Simulation summary

| crystal | space group | system | method | result |
|---|---|---|---|---|
| AlCoNbNi(110) surface | F$\bar{4}$3m | 6.3 Å thin film | r²SCAN | mean distance to the nearest neighbour 2.497 Å; distance between the film's outermost nuclei 4.225 Å; shortest distance between two atoms 2.452 Å |
| Cl$_{2}$GeY$_{2}$ | R$\bar{3}$m | 2D slab, 2-layer-thick film | HSE06+D3 | mean distance to the nearest neighbour 2.821 Å; height between the outermost atoms 15.75 Å; mean spacing of the layers 9.418 Å |